Simulation summary

monoclinic K3AlGa2O6 (C2/m) | PBEsol | mean distance from the K site to its 6 nearest neighbours: 2.622 Å
monoclinic KClF2 (C2/m) | PBEsol | mean distance from the K site to its 6 nearest neighbours: 2.681 Å
monoclinic FrK2I2Br (Cm) | r2SCAN | mean distance from the K site to its 6 nearest neighbours: 3.499 Å
monoclinic K2LaBiTe4 (P2/m) | r2SCAN | mean distance from the K site to its 6 nearest neighbours: 3.554 Å